{"compound": "monoclinic AgMoS2O8", "space_group": "C2/m", "method": "r2SCAN+U", "minimum S–O interatomic distance [Å]": 1.44, "minimum Mo–O interatomic distance [Å]": 2.10, "minimum Ag–O interatomic distance [Å]": 2.40}